Computed values

We ran DFT (r2SCAN) on Sc₃In₃TiSe₈ (space group #166) and found that its ΔEf is -1.35 eV atom⁻¹.
When Ge_Bi in BaSrBiSbO₆ (space group #146) (1 of 4 replaced) is calculated with hybrid DFT (HSE06) (remark: doubtful: a hybrid seldom loses a moment, so this one has probably kept a false state from its start), the calculated widest band gap in the vicinity of the Fermi level is 1.440 eV, the calculated highest occupied to lowest unoccupied eigenvalue gap is 0.000 eV, the total magnetic moment per cell is 0.000 Bohr magnetons and the largest on-site spin moment is 0.000 Bohr magnetons.
When V_Cu⁰ (site 2 of 7) in AuCu₁₄Al (space group #38) (calculated in a cell of 48 atoms) is calculated with DFT (r2SCAN), the avg. 1NN radial relaxation around the defect (+ outward, − inward) is -0.026 Å and the maximum change in position of a host atom is 0.042 Å.
We ran HISS on the (110) surface of Rh2CoSe6 (space group C2/m) (14.3 Å film) and found that its density of states within about 0.2 eV of the Fermi energy is 0.195 states/eV per atom.
We ran hybrid DFT (HSE06) on a substitutional vanadium impurity at the silicon site in Si₂CN₄ (space group #7) (1 of 8 replaced) and found that its calculated widest band gap in the vicinity of the Fermi level is 2.514 eV, its calculated highest occupied to lowest unoccupied eigenvalue gap is 2.514 eV and its total magnetic moment per cell is 1 Bohr magnetons.
We ran SOGGA on Hᵢ⁰ in ordered Ge₀.₉Si₀.₁ (space group #82) (supercell of 40 atoms, under silicon-rich conditions) (remark: doubtful: it includes the strain energy of another functional's geometry) and found that its ΔEf is 1.22 eV.
When the (11-20) surface of CoNiCu2 (space group R-3m) (6.2 Å film) is calculated with hybrid DFT (HSE06) (remark: doubtful: the cells may be in different spin or electronic states, so their differences needn't come from the stated change), the density of states within about 0.2 eV of the Fermi energy is 0.217 states/eV per atom, the spin polarisation of the electronic states near the Fermi level is 4.23 % and the largest on-site spin moment is 2.090 Bohr magnetons.
When KNaAuAsO4 (space group I-4) is calculated with optB86b-vdW (remark: doubtful: the cell and its end members may not have kept one structure), the E_mix (ref. KNa₂AsO₄ and KAu₂AsO₄, both I4̄2m) is 5.715 meV/atom.
We ran DFT (r2SCAN) on La₄Ag₂O (space group #139) and found that its ΔEf is -0.99 eV atom⁻¹.
We ran hybrid DFT (HSE06) on the (010) surface of Cs2LiSb (space group Cmcm) (8.7 Å film) and found that its VBM depth below vacuum is 1.64 eV.
When Ta2NbP (space group Cmcm) is calculated with r2SCAN+SOC (remark: doubtful: it includes the strain energy of another functional's geometry), the ΔEf is -0.68 eV atom⁻¹.
We ran DFT (r2SCAN) on the (010) facet of ScFeCo₂Sb₂ (space group #31) (slab thickness = 8.2 Å) and found that its calculated band gap is 0.00 eV.
When Ir_Y in AlB2-type yttrium diboride (space group #191) (1 of 8 replaced) is calculated with DFT (r2SCAN), the unit cell dimension a is 3.233 Å, the c-axis lattice parameter is 3.813 Å, the ⟨d⟩ from the doped site to its 12 NNs is 2.624 Å and the lattice volume change on a per-atom basis is -5.290 %.
When Hᵢ⁰ in ordered Hf₀.₇₅Zr₀.₂₅Ru (space group #47) (calculated in a cell of 32 atoms) is calculated with hybrid DFT (HSE06), the density of states within about 0.4 eV of the Fermi energy is 0.213 states/eV per atom.
We ran PET-MAD-S 1.6 (machine-learned potential) on BeHg₄Te₅ (space group #8) and found that its polycrystalline shear modulus in the Voigt-Reuss-Hill approximation is 15.53 GPa, its VRH-averaged elastic modulus E is 41.44 GPa, its Voigt-Reuss-Hill Poisson ratio ν_VRH is 0.335, its polycrystalline P-wave velocity is 2.904 km s⁻¹, its aggregate shear-wave velocity VS is 1.448 km s⁻¹ and its ΘD (elastic) is 151.6 K.
When the (100) surface of Y2Rh2Au (space group P4/mbm) (7.1 Å film) is calculated with DFT (PBEsol), the vacuum work function is 3.27 eV.